Within r2SCAN+rVV10, the band of the O-H stretch of OH bonded to Si (one mode per cell) at the reacting site after the step O-HfCl3* + H → O-HfCl2* + HCl (earlier: HfCl4 binds at O-H and loses Cl as HCl) on hydroxylated (101) face of α-cristobalite SiO2 with 4.9 OH nm⁻² present as single silanols (1.6 nm² surface cell) (remark: such values missed their lab check in r2SCAN+rVV10; the product may have lower forms) is found to have a harmonic frequency of 3821 cm⁻¹, a ν_anh (Morse estimate) of 3636 cm⁻¹ and a harmonic vibrational frequency upon H-to-D isotopic substitution of 2783 cm⁻¹.
The band of the antisymmetric deformation of CH3 bonded to C (6 modes per cell) at the reacting site before the step O-H* + O-SiH2(NHtBu)* → (O)2SiH2* + tBuNH2 (earlier: SiH2(NHtBu)2 binds at O-H and loses NHtBu as tBuNH2) on amorphous InGaZnO4 with 6.9 OH/nm² (1.2 nm² surface cell) was studied in PBEsol (remark: such values missed their lab check in r2SCAN+rVV10; one small patch, and a learned potential made the glass), where its intensity-weighted centroid of the harmonic frequencies equals 1424 cm⁻¹.
Within PBEsol at r2SCAN's lattice, the germanium-oxygen pair (Ge_Ga–O_i) in monoclinic gallium sesquioxide (charge +1, at a 6-fold site of Ga and a 3-fold site of O, C1 symmetry, local vibrational mode: the only one, mainly a stretch of O-O) (remark: its lab check passed, but had no case like this) is found to have a harmonic vibrational frequency of 1021 cm⁻¹.
The band of the bend of SiH bonded to three Si (4 modes per cell) beside the reacting site before the step Ge2H6(g) → GeH3* + GeH3* (at two bonded surface atoms (bare Ge and bare Ge)) on otherwise hydrogen-covered silicon (110) face (1.3 nm² surface cell) was studied in PBEsol, where its intensity-weighted centroid of the harmonic frequencies equals 590 cm⁻¹.
The band of the O-H stretch of OH bonded to Hf and Zr (one mode per cell) at the reacting site after the step O-H* + ZrCl4 → O-ZrCl3* + HCl on hydroxylated (-111)-oriented monoclinic HfO2 surface with 2.3 × 10¹⁴ terminal and 2.3 × 10¹⁴ bridging OH per cm² (1.3 nm² surface cell) was studied in PBEsol (remark: such values missed their lab check in r2SCAN+rVV10; the product may have lower forms), where its harmonic frequency equals 3650 cm⁻¹.
The sulfur-hydrogen pair (S_P–H_i) in zincblende gallium monophosphide (charge 0, C3v symmetry, local vibrational mode: the 2nd highest of 3 found about its light atoms, a bend or wag of H across its bond to Ga, 2-fold degenerate) was studied in HSE06 at r2SCAN's lattice, where its harmonic wavenumber for a supercell of 64 lattice sites with single-k-point sampling equals 820 cm⁻¹.
The band of the wag of NH2 bonded to two Mo (one mode per cell) at the reacting site after the step NH3 → NH2* + H* (NH3 dissociates at a bond to H) on Mo(110), with half a layer of O in threefold hollows (2×1) (1.1 nm² cell) was studied in PBEsol (remark: such values missed their lab check in r2SCAN+rVV10; the product may have lower forms), where its harmonic frequency equals 754 cm⁻¹.
The band of the skeletal bend at CH bonded to two C (the 3rd highest in wavenumber of 4 such; one mode per cell) at the reacting site after the step O-H* + SiPh(OMe)3 → O-SiPh(OMe)2* + MeOH on hydroxylated alpha-Al2O3 (0001) carrying 15.3 × 10¹⁴ bridging OH/cm² (1.4 nm² surface cell) was studied in r2SCAN+rVV10 (remark: such values missed their lab check in r2SCAN+rVV10; the product may have lower forms), where its harmonic frequency equals 632 cm⁻¹ and its harmonic vibrational frequency upon H-to-D isotopic substitution equals 604 cm⁻¹.